Calculated properties

SnO2 (P42/mnm) with a substitutional tantalum concentration of 1.7×10²¹ cm⁻³ (6.25% of the tin positions) (periodically repeated neutral dopants, lattice constants fixed at the undoped r2SCAN values, no SOC) was studied in HSE06 on r2SCAN geometries (remark: not checked against measurements), where its mean energy of the lowest Ta d level in the conduction band (above the valence band edge) equals 4.60 eV, its bottom of the lowest Ta d level in the conduction band (above the valence band edge) equals 4.60 eV, its top of the lowest Ta d level in the conduction band (above the valence band edge) equals 4.61 eV, its filling of the lowest Ta d level in the conduction band equals 0.0 % and its share on Ta of the lowest Ta d level in the conduction band equals 59 %.